First-principles data

Calculations on CHCCHCHCCHO(a) → CHCCHCHC(a) + HCO(a) on the tungsten (110) surface with r2SCAN+rVV10//rev-vdW-DF2 (remark: the same calculation in rev-vdW-DF2 missed its lab check) yield a forward activation barrier from the adsorbed reactant of 0.85 eV.